First-principles data

Within ωB97X-D3(BJ), gaseous TaF4(OiPr) (name: tetrafluoro(isopropoxo)tantalum) is found to have a largest F-Ta-O angle of 112 degrees.